Computed values

formula, symmetry, case, method, result
Ga₂SbP, I-42d, "temperature: 600, carriers: electrons, doping: 19", "AMSET, without screening, in r2SCAN with spin-orbit coupling", thermoelectric power from AMSET for 10¹⁹ electrons/cm³ at 600 K -388 uV/K
Ag2CuTaTe4, P-42m, "temperature: 600, bands: hse06, carriers: electrons, doping: 19", "AMSET without the carriers' screening of phonons (r2SCAN's bands fitted to HSE06's, with spin-orbit coupling)", "thermoelectric power from AMSET for 10¹⁹ electrons/cm³ at 600 K -499 uV/K; maximum n-type power factor at 600 K (AMSET) 17.2 μW/(cm K²); (S²σ)_max along the best-performing axis (n-type, T = 600 K, AMSET) 22.5 μW/(cm K²); AMSET n-type PF_best/PF_worst at 600 K and the optimal doping for the best axis 1.6; peak dimensionless figure of merit for electron carriers at 600 K with an assumed phonon thermal conductivity κph 0.75"
sulvanite-type Cu₃NbTe₄, -, "temperature: 600, bands: hse06, carriers: electrons, doping: 19", "AMSET without the carriers' screening of phonons (r2SCAN's bands fitted to HSE06's, with spin-orbit coupling)", thermoelectric power from AMSET for 10¹⁹ electrons/cm³ at 600 K -505 uV/K; AMSET n-type PF_best/PF_worst at 600 K and the optimal doping for the best axis 1.0; peak dimensionless figure of merit for electron carriers at 600 K with an assumed phonon thermal conductivity κph 1.48
Hg₂W₃MoSe₈, P-3m1, "temperature: 600, bands: hse06, carriers: electrons, doping: 19", "AMSET without the carriers' screening of phonons (r2SCAN's bands fitted to HSE06's, with spin-orbit coupling)", thermoelectric power from AMSET for 10¹⁹ electrons/cm³ at 600 K -483 uV/K
InSe, Pnnm, "temperature: 600, bands: hse06, carriers: electrons, doping: 19", "AMSET without the carriers' screening of phonons (r2SCAN's bands fitted to HSE06's, with spin-orbit coupling)", "thermoelectric power from AMSET for 10¹⁹ electrons/cm³ at 600 K -271 uV/K; maximum n-type power factor at 600 K (AMSET) 13.1 μW/(cm K²); (S²σ)_max along the best-performing axis (n-type, T = 600 K, AMSET) 25.4 μW/(cm K²); AMSET n-type PF_best/PF_worst at 600 K and the optimal doping for the best axis 3.8; peak dimensionless figure of merit for electron carriers at 600 K with an assumed phonon thermal conductivity κph 0.47"
MgHg₃As₁₆, P1, "temperature: 600, bands: hse06, carriers: electrons, doping: 19", "AMSET without the carriers' screening of phonons (r2SCAN's bands fitted to HSE06's, with spin-orbit coupling)", "thermoelectric power from AMSET for 10¹⁹ electrons/cm³ at 600 K -373 uV/K; maximum n-type power factor at 600 K (AMSET) 18.0 μW/(cm K²); (S²σ)_max along the best-performing axis (n-type, T = 600 K, AMSET) 18.9 μW/(cm K²); AMSET n-type PF_best/PF_worst at 600 K and the optimal doping for the best axis 1.1; peak dimensionless figure of merit for electron carriers at 600 K with an assumed phonon thermal conductivity κph 0.76"
Na₂AgBi, Cmcm, "temperature: 600, bands: hse06, carriers: electrons, doping: 19", "AMSET without the carriers' screening of phonons (r2SCAN's bands fitted to HSE06's, with spin-orbit coupling)", "thermoelectric power from AMSET for 10¹⁹ electrons/cm³ at 600 K -269 uV/K; maximum n-type power factor at 600 K (AMSET) 27.1 μW/(cm K²); (S²σ)_max along the best-performing axis (n-type, T = 600 K, AMSET) 42.9 μW/(cm K²); AMSET n-type PF_best/PF_worst at 600 K and the optimal doping for the best axis 2.3; peak dimensionless figure of merit for electron carriers at 600 K with an assumed phonon thermal conductivity κph 0.59"
KSnSb, P3m1, "temperature: 600, bands: hse06, carriers: electrons, doping: 19", "AMSET without the carriers' screening of phonons (r2SCAN's bands fitted to HSE06's, with spin-orbit coupling)", "thermoelectric power from AMSET for 10¹⁹ electrons/cm³ at 600 K -340 uV/K; maximum n-type power factor at 600 K (AMSET) 37.9 μW/(cm K²); (S²σ)_max along the best-performing axis (n-type, T = 600 K, AMSET) 44.4 μW/(cm K²); AMSET n-type PF_best/PF_worst at 600 K and the optimal doping for the best axis 1.8; peak dimensionless figure of merit for electron carriers at 600 K with an assumed phonon thermal conductivity κph 1.16"